PBEsol predicts that the band of the Si-O stretch of O bonded to Hf and Si (mixed with the Hf-O stretch of O bonded to Hf and Si; one mode per cell) at the reacting site before the step O-HfCl3* + H2O → O-HfCl2(OH)* + HCl (earlier: HfCl4 binds at O-H and loses Cl as HCl) on α-cristobalite SiO2(101) with 4.9 single silanols per nm² (1.6 nm² cell) (remark: not checked against measurements; rough, from few k-points) has a total in-plane IR intensity per cell (both components added) of 300 km/mol.
PBEsol predicts that the band of the antisymmetric Si-H stretch of SiH3 bonded to Si (2 modes per cell) at the reacting site after the step Si2H6(g) → Si2H5* + H* (at the two atoms of one dimer (bare Si and bare Si)) on Si(001)-(2×1) slab with the remaining surface sites passivated by hydrogen (2.4 nm² cell) (remark: not checked against measurements; the product may have lower forms; rough, from few k-points) has a total in-plane IR intensity per cell (both components added) of 130 km/mol.